First-principles data

crystal  symmetry  system  experiment  method  remark  surface formation energy [J m-2]
L11 PtCu  R-3m, rhombohedral  (11-20) face, 6.8 Å thick film  -  PET-MAD-S 1.6 (machine-learned potential)  -  2.2
V2W3  C2/m  (110) surface, 8.2 Å film  -  DFT-PBEsol  -  3.6
monoclinic KSbO2  C2/c, monoclinic  (001) face, 11.5 Å thick film  -  LAK  doubtful: it includes the strain energy of another functional's geometry  0.4
NbAlMo  P3m1  (11-20) surface, 4.5 Å film  -  r2SCAN+SOC  doubtful: it includes the strain energy of another functional's geometry  2.3
tetragonal ordered Zr0.5Ti0.5N  P4/mmm, tetragonal  (110) face, 8.9 Å thick film  -  DFT-PBEsol  doubtful: it includes the strain energy of another functional's geometry  1.6
trigonal ordered Mg0.5Zn0.5O  P3m1, trigonal  (11-20) face, 8.2 Å thick film  -  r2SCAN+rVV10  doubtful: it includes the strain energy of another functional's geometry  1.4
rhombohedral TaSiC2  R3m, rhombohedral  (11-20) face, 4.8 Å thick film  -  DFT-PBE  doubtful: it includes the strain energy of another functional's geometry  2.0
tetragonal cobalt nickel silicide CoNiSi4  P4/mmm, tetragonal  (101) face, 12.3 Å thick film  -  DFT-PBE  doubtful: it includes the strain energy of another functional's geometry  1.4
alpha-Ga  -  (010) face, 7.6 Å thick film  Ga (Cmce): mean surface energy 0.77 J/m² (293 K)  DFT (LDA)  -  1.1
phenacite-type Ge3N4  -  (0001) face, 4.6 Å thick film  -  DFT (LDA)  doubtful: it includes the strain energy of another functional's geometry  2.4
CuPt-ordered InGaSb2  R3m  (11-20) surface, 4.5 Å film  -  DFT (LDA)  doubtful: it includes the strain energy of another functional's geometry  0.5
B19 TiPd  -  (001) face, 9.8 Å thick film  -  DFT-r2SCAN  doubtful: it includes the strain energy of another functional's geometry  1.8
orthorhombic ZnGeN2  -  (100) face, 13.6 Å thick film  -  DFT-PBEsol  -  1.8
orthorhombic IrNiGeSi  Pmc21, orthorhombic  (010) face, 5.9 Å thick film  -  rev-vdW-DF2  doubtful: it includes the strain energy of another functional's geometry  2.7
rhombohedral InBP2  R3m, rhombohedral  (11-20) face, 3.7 Å thick film  -  WC  -  0.3
CsCl-type MgAg  -  (110) face, 9.3 Å thick film  -  DFT (LDA)  doubtful: it includes the strain energy of another functional's geometry  1.0
B2 CoAl  -  (110) face, 12.0 Å thick film  -  DFT-r2SCAN  doubtful: it includes the strain energy of another functional's geometry  2.4
pyrite-type OsSe2  -  (001) face, 11.9 Å thick film  -  PW91  doubtful: it includes the strain energy of another functional's geometry  1.2
cubic Li3Ag intermetallic  Fm-3m, cubic  (110) face, 4.5 Å thick film  -  PET-OMat-S (machine-learned potential)  -  0.5
orthorhombic In3PAsSb  Imm2, orthorhombic  (010) face, 6.6 Å thick film  -  MACE-MPA-0 (machine-learned potential)  -  0.5
orthorhombic scandium niobium gallium antimonide ScNbGa2Sb2  Amm2, orthorhombic  (010) face, 7.9 Å thick film  -  MACE-MPA-0 (machine-learned potential)  -  0.9
monoclinic Si2GeN4  P21/m, monoclinic  (010) face, 5.9 Å thick film  -  DFT (LDA)  -  2.8
rhombohedral ordered SnS0.4Se0.6  R-3m, rhombohedral  (11-20) face, 8.4 Å thick film  -  SevenNet-0 (machine-learned potential)  -  0.1
monoclinic titanium vanadium oxide TiVO4  Pc, monoclinic  (010) face, 13.7 Å thick film  -  DFT-PBE  doubtful: it includes the strain energy of another functional's geometry  0.6